Simulation summary

rev-vdW-DF2 gives the reaction Co(tmeda)Cl2* → Co(tmeda)Cl* + Cl* on Si-terminated CoSi2(111) (tmeda: tetramethylethylenediamine) (remark: this method missed its lab check) a barrier height from the adsorbed reactant to the transition state of 0.09 eV and an apparent activation energy relative to the gas-phase reactant of -2.26 eV.

r2SCAN+rVV10//rev-vdW-DF2 predicts that the reaction Rh(acac)(cod)* → Rh(cyclo[CCH2CH2CHCHCH2CH2CH])(acac)* + H* on Rh(211) precovered with 7.3 CO per nm² (1.78 nm² cell, acac: acetylacetonate, cod: 1,5-cyclooctadiene) (remark: the same calculation in rev-vdW-DF2 missed its lab check on clean surfaces' barriers; the slab's lower magnetic state isn't used) has a barrier height from the adsorbed reactant to the transition state of 0.72 eV, an apparent activation energy relative to the gas-phase reactant of -1.95 eV and a transition-state energy relative to that on the clean surface, both referenced to the gas phase of 2.01 eV.

RPBE//rev-vdW-DF2 gives the reaction CH3OH* → CH3O* + H* on Ru(0001) precovered with 1.3 dmbd per nm² (1.59 nm² cell, dmbd: 2,3-dimethylbutadiene) a barrier height from the adsorbed reactant to the transition state of 0.76 eV and an activation energy of the reverse reaction from the separately adsorbed products of 1.28 eV.

r2SCAN+rVV10//rev-vdW-DF2 gives adsorbed HCO → adsorbed CH + adsorbed O on η2-CuAl(001) with Al/Cu termination, lattice axes labelled so that b < c < a (remark: the same calculation in rev-vdW-DF2 missed its lab check) a barrier height from the adsorbed reactant to the transition state of 0.68 eV.

r2SCAN+rVV10//rev-vdW-DF2 predicts that the surface reaction MoO2Br2_ads → MoO2Br_ads + Br_ads on Mo(321) with 10.8 × 10¹⁴ cm⁻² of preadsorbed H (1.11 nm² of surface per periodic cell) (remark: the same calculation in rev-vdW-DF2 missed its lab check on clean surfaces' barriers; it may split as it lands; a ligand has nearly left the adsorbed molecule; the layer rearranges into a higher form than its reference, and a lower one may exist) has a barrier height from the adsorbed reactant to the transition state of 0.19 eV.

optB88-vdW//rev-vdW-DF2 predicts that the dissociation of adsorbed CH3N(C)CHCH(O)N(CH3)CH3 into adsorbed CH3N(C)CHCH(O)N(CH2)CH3 and H on Co(0001) (remark: the same calculation in rev-vdW-DF2 missed its lab check) has a barrier height from the adsorbed reactant to the transition state of 1.08 eV.

optB88-vdW//rev-vdW-DF2 gives the reaction Zr(MeCp)2* → Zr(MeCp)* + (MeCp)* on Al-terminated D023-ZrAl3(110) (remark: the same calculation in rev-vdW-DF2 missed its lab check) a barrier height from the adsorbed reactant to the transition state of 0.73 eV.

r2SCAN+rVV10//rev-vdW-DF2 predicts that the reaction TiCp2* → Ti(cyclo[CCHCHCHCH])(Cp)* + H* on Si/Ti-terminated C54-TiSi2(131) (axes a < b < c) (remark: the same calculation in rev-vdW-DF2 missed its lab check; an adsorbate's ring lies on the surface, and has nearly left its metal) has a barrier height from the adsorbed reactant to the transition state of 0.93 eV.

optB88-vdW//rev-vdW-DF2 predicts that the reaction Ni(C2H5)Cl* → Ni(C2H4)Cl* + H* on Al-terminated NiAl(100) (remark: the same calculation in rev-vdW-DF2 missed its lab check; the barrier may be too low, as DFT didn't follow the whole path) has a barrier height from the adsorbed reactant to the transition state of 0.42 eV.

optB88-vdW//rev-vdW-DF2 predicts that the reaction Hf(CH3)2Cp2* → Hf(CH3)Cp2* + CH3* on Si-terminated HfSi(210) (axes b < c < a) (remark: the same calculation in rev-vdW-DF2 missed its lab check; the barrier may be too low, as DFT didn't follow the whole path) has a barrier height from the adsorbed reactant to the transition state of 0.75 eV and an apparent activation energy relative to the gas-phase reactant of -0.62 eV.

RPBE//rev-vdW-DF2 gives the reaction Al(N(CH3)2)3* → Al(N(CH3)2)2* + N(CH3)2* on Al-terminated RuAl(100) precovered with 1.9 chd per nm² (1.61 nm² cell, chd: 1,3-cyclohexadiene) (remark: the layer rearranges into a higher form than its reference, and a lower one may exist; the reactant is unbound in this method, so this means little) a barrier height from the adsorbed reactant to the transition state of 0.65 eV.

RPBE//rev-vdW-DF2 predicts that the elementary step HCHO* → CH2* + O* on CO-covered Ir(111) with 7.8 preadsorbed CO per nm² (1.03 nm² of surface per periodic cell) (remark: the layer rearranges into a higher form than its reference, and a lower one may exist; the reactant is unbound in this method, so this means little) has a barrier height from the adsorbed reactant to the transition state of 1.18 eV.

rev-vdW-DF2 gives the dissociation of adsorbed CH2CHCH into adsorbed CHCHCH and H on Pt(111) (remark: this method missed its lab check) a barrier height from the adsorbed reactant to the transition state of 0.80 eV.

RPBE//rev-vdW-DF2 predicts that the reaction SiH3N(CH3)2* → N(CH3)2* + SiH3* on Si-terminated tetragonal MoSi2(112) precovered with 16.9 Si per nm² (1.24 nm² cell) (remark: the surface itself rearranges; the layer has a lower arrangement that the search missed; the layer rearranges into a lower form than its reference) has a barrier height from the adsorbed reactant to the transition state of 0.54 eV.

r2SCAN+rVV10//rev-vdW-DF2 predicts that the reaction Al(C2H5)2(acac)* → Al(C2H5)2* + acac* on Al/Cu-terminated θ-CuAl2(101) (acac: acetylacetonate) (remark: the same calculation in rev-vdW-DF2 missed its lab check; the barrier may be far too high, as the path may not begin at the reactant's lowest pose; DFT didn't follow the whole path) has a barrier height from the adsorbed reactant to the transition state of 0.81 eV and an apparent activation energy relative to the gas-phase reactant of -0.57 eV.

RPBE//rev-vdW-DF2 predicts that the reaction Sc(acac)3* → Sc(CH3C(O)CHC(CH2)O)(acac)2* + H* on Al/Sc-terminated Al3Sc(111) precovered with 10.3 Sc per nm² (2.03 nm² cell, acac: acetylacetonate) (remark: the surface itself rearranges; it may split as it lands) has a barrier height from the adsorbed reactant to the transition state of 0.70 eV.

RPBE//rev-vdW-DF2 predicts that bond scission in Si2H6* yielding SiH3SiH2* + H* on Si-terminated Mo3Si(110) after adsorption of an additional 8.9 Si atoms nm⁻² (1.35 nm² of surface per periodic cell) (remark: the reactant is unbound in this method, so this means little) has a barrier height from the adsorbed reactant to the transition state of 0.50 eV.

rev-vdW-DF2 gives the reaction CH3N(CH2)CHC(CH2)O* → CH3N(CH)CHC(CH2)O* + H* on Ni/Si-terminated NiSi(010) (axes b < a < c) (remark: this method missed its lab check) a barrier height from the adsorbed reactant to the transition state of 1.30 eV.

RPBE//rev-vdW-DF2 gives the reaction RhF6* → RhF5* + F* on Si-terminated MnP-type RhSi(011) (axes b < a < c) precovered with 7.6 CH3 per nm² (1.58 nm² of surface per periodic cell) (remark: the layer rearranges into a higher form than its reference, and a lower one may exist; the search may have missed a lower arrangement of the layer) a barrier height from the adsorbed reactant to the transition state of 0.37 eV and a transition-state energy relative to that on the clean surface, both referenced to the gas phase of 2.84 eV.

optB88-vdW//rev-vdW-DF2 gives the dissociation of adsorbed Pt(CH3)2(CO)2 into adsorbed Pt(CH2)(CH3)(CO)2 and adsorbed H on the Si-terminated (011) surface of PtSi (b < a < c setting) precovered with 15.8 Si per nm² (1.58 nm² of surface per periodic cell) (remark: the same calculation in rev-vdW-DF2 missed its lab check on clean surfaces' barriers; the surface itself rearranges; the search may have missed a lower arrangement of the layer; a lower path, on which other bonds change too, may exist) a barrier height from the adsorbed reactant to the transition state of 1.52 eV and an apparent activation energy relative to the gas-phase reactant of 0.20 eV.

r2SCAN+rVV10//rev-vdW-DF2 gives the reaction SiH3N(CH3)2* → N(CH3)2* + SiH3* on Si-terminated tetragonal WSi2(112) precovered with 4.0 N(CH3)2 per nm² (1.24 nm² of surface per periodic cell) (remark: the same calculation in rev-vdW-DF2 missed its lab check on clean surfaces' barriers; only an estimate, as no saddle converged) a barrier height from the adsorbed reactant to the transition state of 1.54 eV and an apparent activation energy relative to the gas-phase reactant of 1.13 eV.

optB88-vdW//rev-vdW-DF2 gives the reaction Hf(CH2)(CH3)Cp2* → Hf(CH3)Cp2* + CH2* on Hf/N-terminated HfN(100) (remark: the same calculation in rev-vdW-DF2 missed its lab check) a barrier height from the adsorbed reactant to the transition state of 1.14 eV.

rev-vdW-DF2 gives *Ti(CH3)Cl3 decomposition to *TiCl3 + *CH3 over the Al-terminated (110) facet of Al3Ti already covered by 10.7 C adatoms per nm² (1.4 nm² of surface per periodic cell) (remark: this method missed its lab check on clean surfaces' barriers; the surface itself rearranges; the layer rearranges into a lower form than its reference; an adsorbed state may be short-lived; it may split as it lands; the layer has a lower arrangement that the search missed; counts from the reactant's rearranged layer; the top may be too high, as its layer is in a higher form than the reactant's; may include a further rebuilding of the surface) a barrier height from the adsorbed reactant to the transition state of 0.60 eV.